Calculated properties

We ran r2SCAN meta-GGA on V3PdC (C2/m, No. 12) and found that its main component Vzz of the EFG tensor at Pd is 1.28 ×10²¹ V/m², its ηQ(Pd) is 0.73, its Pd quadrupolar coupling magnitude is 20.5 MHz, its highest NQR transition frequency for Pd is 5.67 MHz, its main component Vzz of the EFG tensor at C is 0.38 ×10²¹ V/m² and its ηQ(C) is 0.64.

We ran r2SCAN meta-GGA on La2Ir4Sb3As (P-4m2, No. 115) and found that its main component Vzz of the EFG tensor at La is -1.96 ×10²¹ V/m², its ηQ(La) is 0.89, its La quadrupolar coupling magnitude is 9.78 MHz, its highest NQR transition frequency for La is 1.92 MHz, its main component Vzz of the EFG tensor at As is -5.74 ×10²¹ V/m² and its ηQ(As) is 0.00.

When (O2)Bi2F6 (Cmce, No. 64) is calculated with r²SCAN+rVV10, the main component Vzz of the EFG tensor at Bi is -40.2 ×10²¹ V/m², the ηQ(Bi) is 0.22, the Bi quadrupolar coupling magnitude is 411 MHz, the highest NQR transition frequency for Bi is 68.2 MHz, the main component Vzz of the EFG tensor at O is 14.1 ×10²¹ V/m² and the ηQ(O) is 0.09.

We ran r²SCAN+rVV10 on Y5Sb4Se (I4/mmm, No. 139) and found that its main component Vzz of the EFG tensor at Se is -4.23 ×10²¹ V/m² and its ηQ(Se) is 0.00.